First-principles data

According to r2SCAN on HSE06 geometries, La_Hf-Al_Si in hafnon (HfSiO4) (charge -1, spin 1/2, about C1 symmetry, nucleus: Hf with 8 O at 2.05 to 2.30 Å, 2.05 Å from the atom with the most spin) (remark: the isotropic part lacks core polarization) has an isotropic ¹⁷⁷Hf hyperfine coupling a of -17.7 MHz and an axial ¹⁷⁷Hf hyperfine coupling b (A∥ = a + 2b) of 0.28 MHz.